## Sr2CaS3 [P-3m1]
r²SCAN+rVV10 results
convex hull distance ΔE_hull: 12 meV atom⁻¹
atomisation energy per atom: 5.03 eV per atom
mass per unit volume: 3.35 g cm⁻³

## cesium sulfide [P6₃/mmc]
r²SCAN+rVV10 results
energy spacing of the two uppermost valence bands: 0.08 eV

## Pt₂AuAl [P4/mmm]
r2SCAN results
5d-projected electron count per Pt site in the occupied bands: 9.1
band center ε_5d − E_F of occupied Pt states: -3.60 eV
5d-projected electron count per Au site in the occupied bands: 9.7
band center ε_5d − E_F of occupied Au states: -4.08 eV
3p-projected electron count per Al site in the occupied bands: 2.2
band center ε_3p − E_F of occupied Al states: -5.24 eV

## Ca₂BiS [R3̄m]
r²SCAN+rVV10 results
remark: elastically unstable
C11: 57.9 GPa
C12: 49.6 GPa
C13: 30.7 GPa
C33: 102 GPa
C44: 37.9 GPa
C14: 16.8 GPa

## YPd₈Zn₂ [C2/m]
r2SCAN results
formation energy: -0.53 eV per atom

## La₂Au₂Al [C2/m]
r2SCAN results
main component V_zz of the EFG tensor at Al: 1.87 ×10²¹ V/m²
quadrupole asymmetry parameter for aluminum: 0.05
modulus of the aluminum nuclear quadrupole coupling e²Qq/h: 6.64 MHz
maximum aluminum nuclear quadrupole resonance (NQR) frequency: 1.99 MHz

## La₆Zn₅Si [Cmmm]
r2SCAN results
bulk modulus K: 52 GPa

## C₁₆H₈Cl₂N₆NiO₄ [P1̄]
r²SCAN+rVV10 results
mean Ni Bader volume: 9.7 Å3
mean C Bader volume: 8.3 Å3
mean O Bader volume: 17.4 Å3
mean N Bader volume: 11.2 Å3
mean H Bader volume: 4.8 Å3
mean Cl Bader volume: 27.1 Å3